First-principles data

According to PBE0-D3(BJ)//ωB97X-D3(BJ), the gas-phase dissociative ionization e⁻ + WCl5(OSiMe3) → WCl4(OSiMe3) + Cl⁺ + 2 e⁻ (remark: not checked against measurements) has a thermochemical reaction threshold ΔE(0 K) of 15.25 eV. According to harmonic transition-state theory on rev-vdW-DF2, the reaction Ir(cod)(Cp)* → Ir(cyclo[CCH2CH2CHCHCH2CH2CH])(Cp)* + H* on Ir(211) precovered with 5.5 H per nm² (1.82 nm² cell, cod: 1,5-cyclooctadiene) (remark: this method missed its lab check on clean surfaces' barriers; the barrier may be far too high, as the path may not begin at the reactant's lowest pose; may be too fast, as any rise to the separated fragments isn't counted) has a base-10 logarithm of the reaction probability per incident gas molecule at 300 °C, if not blocked by the layer of 0.0. According to rev-vdW-DF2, an ordered monolayer of the sulfonic acid C10H5F17O3S (R-SO3H → RSO3* + H*, R = 1H,1H,2H,2H-perfluorodecyl, H* on a surface anion) on clean rutile GeO2(110) slab (3.74 × 10¹⁴ molecules/cm², 2 per cell) (remark: this kind of calculation missed its lab check; sensitive to the slab's thickness) has a coating thickness t (highest atom of the surface before coating to highest atom of the monolayer, H ignored) of 15.0 Å. According to PBEsol, a single Hf adatom at a close-packed step of Rh(100) (remark: the same calculation in r2SCAN+rVV10 missed its lab check on barriers) has an Ea for hopping on the upper terrace of 1.017 eV, a step-edge diffusion barrier (hopping along the step's foot) of 0.636 eV, a step-edge crossing barrier for a downward hop, referenced to the adatom at the upper edge of 1.746 eV, an Ehrlich–Schwoebel barrier for hopping (step-descent saddle energy minus terrace saddle energy) of 0.947 eV, a push-out barrier for step descent, from the upper edge of 1.038 eV and an Ehrlich–Schwoebel barrier for exchange (step-descent saddle energy minus terrace saddle energy) of 0.239 eV. At the HSE06 level, a fluorine–vacancy defect pair (F_N–V_Ga) in wurtzite gallium nitride in P63mc (lowest-energy configuration for each charge state) (remark: not checked against measurements) shows an Ω_rel for q = -1 with EF at the valence-band maximum of 4.8 Å3, a trace of the relaxation volume tensor for q = -1, EF at the CBM of -1.3 Å3, a formation energy shift per percent of tensile biaxial (001) strain, q = -1, at EF = EV of -82 meV/%, a strain derivative of the defect formation energy for uniaxial stress along [100] (tensile strain positive), charge state -1, EF at the VBM, minimum over defect orientations of -29 meV/% and a maximum strain derivative of the defect formation energy over orientations, uniaxial tension along [100], charge state -1, Fermi level at the VBM of -27 meV/%. According to LAK on r2SCAN+rVV10 geometries, 2H-WSe2 (P63/mmc) with a substitutional Tc_W density of 6.7×10²⁰ cm⁻³ (4.17% of the W sublattice) (bulk, neutral dopants in a periodic supercell, pristine r2SCAN+rVV10 lattice constants, C2v site symmetry, SOC neglected) (remark: not checked against measurements; another form is close in energy, and other methods may prefer it) has a height of the conduction valley at 0.25 of the K-to-H distance above the conduction band minimum in the pristine host of 0.263 eV, a change upon doping in the energy offset from the CBM of the conduction valley at fractional position 0.25 on the path from K to H of 0.017 eV, a depth of the valence valley at K below the valence band edge in the undoped host of 0.222 eV and a variation with doping of the valence-band valley depth at K below the VB maximum of -0.016 eV. At the LDA level, gallium and lutetium co-doped AlN, rocksalt phase, at 12.5% and 12.5% of the cation sites, respectively (fully relaxed Al36Ga6Lu6N48 supercell, one special quasi-random structure) (remark: not checked against measurements) shows a unit-cell dimension a of 4.144 Å. At the r2SCAN level, cobalt at the zinc position in MgZnO2 in Pmc21 (ordered alloy) shows a QTAIM charge of the Co atom with the defect in the +2 charge state of 1.74 e, a QTAIM charge of the Co atom with the defect in the +1 charge state of 1.59 e and a QTAIM charge of the Co atom with the defect in the 0 charge state of 1.26 e. At the r2SCAN+rVV10 on rev-vdW-DF2 geometries level, an ordered monolayer of the phosphonic acid C11H23O3P (R-PO(OH)2 → RPO3H* + ½ H2, R = undec-10-enyl) on clean Cu(100) single-crystal surface (5.26 × 10¹⁴ molecules/cm², 2 per cell) (remark: not checked against measurements; a proton has passed between the heads, so the equation gives their average form) shows a reaction energy per molecule relative to the uncoated surface and gas-phase molecules (negative = favorable) of -2.80 eV. According to rev-vdW-DF2, a stack of two identically oriented CdBr2 monolayers arranged as AbC AbC (stacking written from the bottom layer up, anion sites capitalized) (remark: not checked against measurements; sensitive to the choice of valence shells) has an interlayer distance between facing atomic planes of 3.135 Å. According to rev-vdW-DF2//r2SCAN+rVV10, the etch reaction MnCl2(s) + en(g) → MnCl2(en)(g) (en = ethylenediamine) of bulk MnCl2 in R-3m (remark: only r2SCAN+rVV10 has a lab check's verdict) has an overall reaction energy, normalized per atom removed of 0.14 eV. At the DD-PBE0 on HSE06 geometries level, a hafnium–vacancy defect pair (Hf_Si–V_N) in beta-silicon nitride (charge -2, spin 1/2, on the N site with 3 Si at a mean 1.74 Å, about Cs symmetry, nucleus: N with 3 Si at 1.72 to 1.74 Å, 3.6 Å from the atom with the most spin, mean of 2 alike) shows an a_iso(¹⁴N) of 6.69 MHz, a ¹⁴N anisotropic hyperfine constant b (A∥ = a + 2b) of 1.24 MHz, a ¹⁴N nuclear quadrupole coupling constant of -2.34 MHz and a Voronoi spin population of the atom of 0.038 electrons. At the PBEsol ΔSCF on r2SCAN geometries level, an N atom (bonded to 4 Ta at 2.03 to 2.38 Å and 1 La at 2.51 Å; bonded to the added La; in the electrode's outer plane) at La on Ta's site (0.8 Å outside the electrode's outer plane) in a stack of amorphous Al2O3 between TaN(001) electrodes with 4.8 more O per nm² (remark: atoms' shifts narrowly missed their lab check; one small model of the interface; the stack has a lower, rebuilt form; includes a wider rearrangement of the stack; atoms move off their sites) shows a Fermi-level-referenced N 1s binding energy (calibrated with one measured line) of 397.21 eV, a N 1s XPS chemical shift from the mean line of the electrode interior in the defect-free stack of -1.21 eV, an initial-state (IS) core-level shift ΔEIS of N 1s, with the mean binding energy inside the electrode of the defect-free system taken as zero of -1.23 eV and a N 1s final-state shift vs. the mean peak position in the electrode interior in the absence of the defect of 0.02 eV. At the PBEsol level, 12.5 cat% La-doped polar orthorhombic HfO2 (Pca21) with charge-compensating vacancies on 3.12% of the oxygen sites and dopants sequentially filling neighboring cation layers perpendicular to the c axis (Hf28La4O62 cell at zero stress, coherent polarization reversal via the tetragonal structure) (remark: not checked against measurements; the polar phase is strongly distorted; the tetragonal structure is no minimum here, so the path may pass by others) shows a ΔEsw (switching barrier) of 104.1 meV per formula unit, an energy difference between the reversed and initial states at fixed dopant positions of 88.3 meV per formula unit and a c-axis spontaneous polarization, half the polarization change on switching of 40.0 μC/cm2. At the harmonic transition-state theory on RPBE//rev-vdW-DF2 level, the reaction Co(CO)4* → Co(CO)3* + CO* on Co/Si-terminated CoSi(100) precovered with 5.1 CH3 per nm² (surface cell area 1.17 nm²) (remark: the barrier may be too low, as DFT didn't follow the whole path; no saddle was found on the path; may be too fast, as any rise to the separated fragments isn't counted) shows a base-10 logarithm of the reaction probability per incident gas molecule at 300 °C, if not blocked by the layer of -4.8. According to r2SCAN, a free-standing (001) slab, 1.14 nm thick, of tantalum phosphide (TaP) in I41md (non-symmetric slab, 8 layers of atoms, tantalum-terminated upper face decorated with ordered chlorine adatoms at an areal density of 9 nm⁻²) has a Cl height above the topmost atom of the film of 1.88 Å and a shortest Cl–Ta adsorbate–substrate distance of 2.51 Å. According to r2SCAN, an In atom (bonded to 6 O at 2.08 to 2.55 Å) in amorphous In-Zn-O with In:Zn = 5:1 (pristine, quenched model 4) (remark: such values missed their lab check, which had only other elements; a learned potential made the glass) has a ¹¹⁵In quadrupolar coupling constant C_Q of -202 MHz and a ηQ of 0.65. According to r2SCAN on HSE06 geometries, a nitrogen–tin defect pair (N_As–Sn_Ga) in ZB gallium arsenide (charge 0, spin 1/2, about C3v symmetry, nucleus: As with 3 Ga at 2.45 to 2.46 Å and 1 Sn at 2.67 Å, 4.31 Å from the atom with the most spin, mean of 3 alike) (remark: a mean over unlike nuclei or directions; the isotropic part lacks core polarization; in a test radical the isotropic part was over 25% off the all-electron value) has an A_iso(⁷⁵As) of 133 MHz and an axial hyperfine interaction parameter b for ⁷⁵As (where A∥ = a + 2b) of 25.0 MHz. According to LAK on r2SCAN geometries, the O atom (of those within 4 Å) whose 1s level changes most at interstitial H (charge -1) in amorphous oxide with a metal composition of In:Ga:Zn = 1:3:6 (remark: such values missed their lab check; a learned potential made the glass; some sites include a lasting rearrangement of the glass; most sites probably have a lower form) has an average magnitude of C_Q = e²qQ/h for ¹⁷O over the 7 sites with a bonding environment of 1 Ga and 3 Zn of 2.70 MHz, an average absolute quadrupolar coupling constant C_Q of O-17, 3 sites bonded to 1 In, 1 Ga and 1 Zn of 4.24 MHz and a size of the quadrupole coupling C_Q of ¹⁷O, mean over the 3 sites where it's bonded to 4 Zn of 1.81 MHz. At the r2SCAN level, interstitial Fe in luzonite Ga3AlAs4 in P-43m (an ordered alloy) shows a QTAIM charge of the Fe atom with the defect in the +2 charge state of 0.77 e, a QTAIM charge of the Fe atom with the defect in the +1 charge state of 0.47 e and a QTAIM charge of the Fe atom with the defect in the 0 charge state of 0.22 e. At the optB86b-vdW on r2SCAN geometries level, interstitial Be in ZrSi2 in Cmcm (remark: not checked against measurements) shows a solution energy of Be relative to bulk Be of 0.93 eV. According to RPBE//rev-vdW-DF2, *CH3CHCH → *CH2CHCH + *H on Ni2Al3(10-11) (Al-terminated) (remark: not checked against measurements) has a reaction energy E_rxn, non-interacting separate adsorbates of -0.40 eV. According to r2SCAN, a silicon–hydrogen defect pair (Si_La–H_i) in hexagonal lanthanum oxide in P-3m1 (charge 0, Cs symmetry, local vibrational mode: the highest of 7) has a wave number within the harmonic approximation of 1105 cm^-1, an ω_harm (70-site cell, 1 k-point) of 1091 cm^-1 and a harmonic LVM frequency ω after D-for-H substitution at the defect of 794 cm^-1. At the HSE06 level, iridium at the gallium position in IGZO (InGaZnO4) in P2/m (Ga/Zn row ordering, q = 0, S = 1, near-Cs symmetry) shows a total net spin on gallium atoms of 0.02 electrons, a total net spin on indium atoms of 0.00 electrons, a total net spin on iridium atoms of 1.44 electrons, a total net spin on oxygen atoms of 0.49 electrons and a total net spin on zinc atoms of 0.04 electrons. According to B3LYP-D4/C-PCM, the second transition state in the aqueous cleavage of the Si-N bond of Si(NHSiH3)(NH2)2-NHSiH3 (a cluster model of silicon nitride) by two HF (3 further explicit waters, etchant at 1 mol/L, its parts already together, associative path; at this point: 2 H transfers) has a silicon–nitrogen separation along the bond to the leaving group of 1.730 Å and a magnitude of the imaginary frequency ν‡ of 919 cm^-1. According to transition-state theory on PBEsol, the isolated Ir adatom on Pt(111) at an A step (square microfacet) (remark: the same calculation in r2SCAN+rVV10 missed its lab check on barriers; functionals disagree on its spin) has a step-down hop rate per path at 25 °C of 17 s⁻¹, a step-down hop rate per path at 100 °C of 3000 s⁻¹, a step-down hop rate per path at 250 °C of 1.1e+06 s⁻¹ and a step-down hop rate per path at 400 °C of 2.8e+07 s⁻¹. At the r2SCAN level, an O atom (bonded to 3 In and 1 Zn; 2.90 Å from the defect) at an O vacancy with one H 3.9 Å away (charge -1; as H on metal; the missing O was bonded to 2 Ga and 1 Zn; the metals nearest to the vacant site are Ga at 1.3 Å, Ga at 2.1 Å, In at 2.1 Å, Ga at 3.3 Å and Ga at 3.4 Å) in amorphous oxide with a metal composition of In:Ga:Zn = 1:2:1 (remark: not checked against measurements; a learned potential made the glass; metals trap two of the electrons, and in HSE06 such forms are almost never as stable as charge +1; without the cell's charged background, about 0.2 eV higher per unit of positive charge; with the core hole its sign may differ) shows an initial-state ΔBE(O 1s) vs. the O mean in the defect-free film of 0.15 eV and an initial-state chemical shift of the O 1s XPS binding energy from the same atom's defect-free value of -0.13 eV. At the HSE06 level, mercury at the titanium position in rutile (titanium dioxide) (net magnetization 1 μB (q = -1), 0 μB (q = -2)) (remark: one charge is never the lowest (negative U); depends on the cell's size) shows an E(-1/-2) - E_VBM of 0.74 eV and an E_CBM - E(-1/-2) of 2.68 eV. According to PBEsol on HSE06 geometries, a calcium–tungsten defect pair (Ca_Hf–W_Hf) in baddeleyite-type hafnium oxide (charge -2, spin 1, about C1 symmetry, nucleus: W with 7 O at 1.97 to 2.21 Å, part of the defect and with the most spin) has a Voronoi spin population of the atom of 1.343 electrons. According to HSE06 on r2SCAN geometries, a Ga atom (neighbours O at 1.83, 1.84, 1.86 and 1.95 Å; nearest metal Zn at 2.77 Å; 4.62 Å from the defect) at an O vacancy holding one H (charge 0; as H on metal; the missing O was bonded to 1 Ga and 2 Zn; nearest metals Ga at 1.7 Å, Zn at 2.0 Å, Zn at 2.1 Å, Ga at 2.9 Å and Zn at 3.3 Å) in amorphous Ga-Zn-O with Ga:Zn = 1:1 (remark: not checked against measurements; a learned potential made the glass; it may ionize in a larger cell; this method's Ga and In couplings were 30 to 70% too small in two measured radicals; the isotropic part lacks core polarization; this form is never the stable one in HSE06) has a ⁶⁹Ga Fermi-contact hyperfine constant of 80.7 MHz, a smallest-magnitude principal value of the ⁶⁹Ga hyperfine tensor of 78.8 MHz, an intermediate-magnitude principal value of the ⁶⁹Ga hyperfine tensor of 79.0 MHz and a ⁶⁹Ga hyperfine principal value (largest in magnitude) of 84.2 MHz. At the HSE06 level, an aluminum–iron defect pair (Al_Ga–Fe_Ga) in beta-gallium oxide (charge 0, spin 5/2, on the Ga site with 6 O at a mean 2.00 Å and the Ga site with 6 O at a mean 2.00 Å, about C1 symmetry, nucleus: O with 2 Ga at 1.83 Å and 1 Fe at 1.96 Å, 1.96 Å from the atom with the most spin) shows a p-projected spin magnetization within the atom's PAW sphere of 0.084 electrons. According to r2SCAN, an O atom (bonded to 1 In, 1 Ga and 2 Zn; 2.85 Å from the defect) at an O vacancy holding one H (charge +1; as H on metal; the missing O was bonded to 2 In and 1 Ga; nearest metals In at 2.1 Å, In at 2.3 Å, Ga at 2.7 Å, Zn at 3.0 Å and Ga at 3.2 Å) in amorphous oxide with a metal composition of In:Ga:Zn = 2:1:3 (remark: not checked against measurements; a learned potential made the glass; includes a lasting rearrangement of the glass; without the cell's charged background, about 0.2 eV higher per unit of positive charge; with the core hole its sign may differ) has an initial-state ΔBE(O 1s) vs. the O mean in the defect-free film of -0.54 eV and an initial-state chemical shift of the O 1s XPS binding energy from the same atom's defect-free value of 0.07 eV.